Calculated properties

crystal, case, method, remark, ground-state Bader charge of Ga [e], Ga Bader charge variation ΔQ with respect to the perfect lattice [e]
wurtzite GaN, "vacant Ga site complexed with a vacant N site (Va_Ga–Va_N), charge -2, atom: Ga with 3 N at 1.96 to 1.99 Å, 1.8 Å from the defect", r2SCAN meta-GGA, the vacancy's electrons may be shared out unevenly, 1.21, -0.40